Calculated properties

When a neutral missing magnesium atom (next to 2 Ga and 10 Mg) in hexagonal GaCrMg₁₄ (P-6m2) (32-atom supercell) is calculated with hybrid DFT (HSE06) (remark: doubtful), the total spin magnetic moment of the cell is 8.6 Bohr magnetons.
When a neutral missing cesium atom (next to 2 H) in tetragonal Cs₄TeHI (I4mm) (35-atom supercell) is calculated with hybrid DFT (HSE06), the total spin magnetic moment of the cell is 1 Bohr magnetons and the largest local magnetic moment (spin contribution) is 0.214 Bohr magnetons.
When Li substituting for Mg in Mg2C3 (Pnnm) (1 in 16) is calculated with r2SCAN+D3(BJ)-ATM (remark: doubtful: the moment doesn't fit the electron count, so bands are partly filled on this k-mesh), the total spin magnetic moment of the cell is 0.778 Bohr magnetons and the largest local magnetic moment (spin contribution) is 0.050 Bohr magnetons.
When a neutral missing oxygen atom (4-fold site) in monoclinic TiZrSr₂O₆ (C2/m) (30-atom supercell) is calculated with DFT (r2SCAN), the total spin magnetic moment of the cell is 1.96 Bohr magnetons and the largest local magnetic moment (spin contribution) is 0.263 Bohr magnetons.
When neutral germanium on the arsenic site in monoclinic Fr₂GeAs₂ (C2/c) (30-atom supercell) is calculated with DFT (r2SCAN), the total spin magnetic moment of the cell is 1 Bohr magnetons and the largest local magnetic moment (spin contribution) is 0.287 Bohr magnetons.
When a neutral missing zinc atom (site 1 of 2) in orthorhombic Zn₃MgO₄ (Cmcm) (32-atom supercell) is calculated with DFT (LDA), the total spin magnetic moment of the cell is 2 Bohr magnetons and the largest local magnetic moment (spin contribution) is 0.333 Bohr magnetons.
When substitutional hafnium on the yttrium site in orthorhombic ZnYCsTe₃ (Cmcm) (site fraction 1/6) is calculated with DFT (r2SCAN), the total spin magnetic moment of the cell is 1 Bohr magnetons and the largest local magnetic moment (spin contribution) is 0.574 Bohr magnetons.
When a neutral missing aluminum atom (4-fold site) in triclinic AlGaS₃ (P1) (30-atom supercell) is calculated with SCAN, the total spin magnetic moment of the cell is 1 Bohr magnetons and the largest local magnetic moment (spin contribution) is 0.385 Bohr magnetons.
When substitutional antimony on the selenium site in monoclinic GaInAg₂Se₂Te₂ (C2) (site fraction 1/8) is calculated with Hartree-Fock, the total spin magnetic moment of the cell is 1 Bohr magnetons and the largest local magnetic moment (spin contribution) is 0.413 Bohr magnetons.
When neutral lead on the selenium site in rhombohedral SnPb₃S₃Se (R3m) (32-atom supercell) is calculated with vdW-DF-cx (remark: doubtful: the moment doesn't fit the electron count, so bands are partly filled on this k-mesh), the total spin magnetic moment of the cell is 1.068 Bohr magnetons and the largest local magnetic moment (spin contribution) is 0.322 Bohr magnetons.
We ran N12 on a neutral F vacancy in Cs2KMoF6 (Fm-3m) (30-atom cell) (remark: doubtful: the moment doesn't fit the electron count, so bands are partly filled on this k-mesh) and found that its total spin magnetic moment of the cell is 9.766 Bohr magnetons and its largest local magnetic moment (spin contribution) is 2.845 Bohr magnetons.
When substitutional selenium on the bromine site in tetragonal InSb₂O₄Br (P4/mmm) (site fraction 1/4) is calculated with DFT (LDA) (remark: doubtful), the total spin magnetic moment of the cell is 0.001 Bohr magnetons and the largest local magnetic moment (spin contribution) is 0.000 Bohr magnetons.
When substitutional germanium on the indium site (site 3 of 6) in rhombohedral GaIn₆P₃As₄ (R3m) (doped with 5.56% germanium) is calculated with DFT (r2SCAN) (remark: doubtful), the total spin magnetic moment of the cell is 0.385 Bohr magnetons and the largest local magnetic moment (spin contribution) is 0.056 Bohr magnetons.
We ran r2SCAN+rVV10 on Hf substituting for Zn in chalcopyrite ZnSiAs2 (I-42d) (25% Hf) (remark: doubtful: the moment doesn't fit the electron count, so bands are partly filled on this k-mesh) and found that its total spin magnetic moment of the cell is 1.458 Bohr magnetons and its largest local magnetic moment (spin contribution) is 0.566 Bohr magnetons.
We ran hybrid DFT (HSE06) on a neutral Ni interstitial in NiNbGe2 (P4/nmm) (32-atom cell) (remark: doubtful) and found that its total spin magnetic moment of the cell is 6.215 Bohr magnetons.
When a neutral Sn vacancy in SnGeSi2Se8 (C2) (48-atom cell) is calculated with MGGAC, the total spin magnetic moment of the cell is 2 Bohr magnetons and the largest local magnetic moment (spin contribution) is 0.468 Bohr magnetons.
We ran DFT-PBEsol on Bi substituting for Te in KHgTlTe (F-43m) (1 in 8) and found that its total spin magnetic moment of the cell is 0.999 Bohr magnetons and its largest local magnetic moment (spin contribution) is 0.238 Bohr magnetons.
When neutral aluminum on the manganese site in rhombohedral AlCr₃Mn₂S₈ (R-3m) (28-atom supercell) is calculated with vdW-DF-cx, the total spin magnetic moment of the cell is 3.926 Bohr magnetons and the largest local magnetic moment (spin contribution) is 4.186 Bohr magnetons.
We ran DFT (LDA) on substitutional indium on the tin site in orthorhombic Sn₂TlBr₅ (Fmmm) (site fraction 1/8) (remark: doubtful: the moment doesn't fit the electron count, so bands are partly filled on this k-mesh) and found that its total spin magnetic moment of the cell is 0.889 Bohr magnetons and its largest local magnetic moment (spin contribution) is 0.337 Bohr magnetons.
We ran DFT (r2SCAN) on a neutral missing scandium atom (site 2 of 2) in orthorhombic In₃Sc₄N₇ (Immm) (28-atom supercell) and found that its total spin magnetic moment of the cell is 2.972 Bohr magnetons and its largest local magnetic moment (spin contribution) is 0.452 Bohr magnetons.
When substitutional vanadium on the zirconium site in rhombohedral TiZr₃Se₈ (R-3m) (site fraction 1/6) is calculated with r2SCAN+D3(BJ) (remark: doubtful: the moment doesn't fit the electron count, so bands are partly filled on this k-mesh), the total spin magnetic moment of the cell is 1.202 Bohr magnetons and the largest local magnetic moment (spin contribution) is 1.465 Bohr magnetons.
When In substituting for V in ScVO4 (C2/c) (1 in 4) is calculated with r2SCAN+D3(BJ)-ATM, the total spin magnetic moment of the cell is 2 Bohr magnetons and the largest local magnetic moment (spin contribution) is 0.641 Bohr magnetons.
We ran PBEsol+D3(BJ) on substitutional tellurium on the chlorine site (6-fold site) in tetragonal LiCsCl₂ (P4/nmm) (site fraction 1/16) and found that its total spin magnetic moment of the cell is 1 Bohr magnetons and its largest local magnetic moment (spin contribution) is 0.852 Bohr magnetons.
When substitutional nitrogen on the oxygen site (1-fold site) in trigonal CaSrS₂O₈ (P-3m1) (site fraction 1/24) is calculated with MS1, the total spin magnetic moment of the cell is 1 Bohr magnetons and the largest local magnetic moment (spin contribution) is 0.541 Bohr magnetons.
We ran DFT (LDA) on substitutional nitrogen on the oxygen site (3-fold site) in monoclinic AlIn₂ScO₆ (C2/m) (site fraction 1/24) and found that its total spin magnetic moment of the cell is 1 Bohr magnetons and its largest local magnetic moment (spin contribution) is 0.872 Bohr magnetons.
When substitutional bismuth on the lead site in rhombohedral PbB₂ZrO₆ (R-3) (site fraction 1/7) is calculated with DFT (LDA), the total spin magnetic moment of the cell is 0.999 Bohr magnetons and the largest local magnetic moment (spin contribution) is 0.477 Bohr magnetons.
We ran DFT-PBEsol on substitutional phosphorus on the selenium site (3-fold site) in γ-Sr₂GeSe₄ (site fraction 1/16) and found that its total spin magnetic moment of the cell is 1 Bohr magnetons and its largest local magnetic moment (spin contribution) is 0.369 Bohr magnetons.
When Zr substituting for W in NbWMn4 (F-43m) (1 in 4) is calculated with HSEsol (remark: doubtful), the total spin magnetic moment of the cell is 46.64 Bohr magnetons.
When a neutral missing oxygen atom (site 1 of 3) in orthorhombic V₃O₇ (Pmmn) (40-atom supercell) is calculated with vdW-DF, the total spin magnetic moment of the cell is 6 Bohr magnetons and the largest local magnetic moment (spin contribution) is 1.353 Bohr magnetons.
When substitutional indium on the strontium site in cubic SrSiO₃ (Pm-3m) (site fraction 1/8) is calculated with TM, the total spin magnetic moment of the cell is 0.999 Bohr magnetons and the largest local magnetic moment (spin contribution) is 0.524 Bohr magnetons.
We ran r2SCAN+D4 on a neutral missing aluminum atom (site 2 of 4) in orthorhombic Al₇GaN₈ (Fmm2) (48-atom supercell) (remark: doubtful: the moment doesn't fit the electron count, so bands are partly filled on this k-mesh) and found that its total spin magnetic moment of the cell is 2.778 Bohr magnetons and its largest local magnetic moment (spin contribution) is 0.417 Bohr magnetons.
We ran DFT (LDA) on neutral molybdenum on the hafnium site in tetragonal MoHfO₄ (I4₁/amd) (24-atom supercell) and found that its total spin magnetic moment of the cell is 10 Bohr magnetons and its largest local magnetic moment (spin contribution) is 1.711 Bohr magnetons.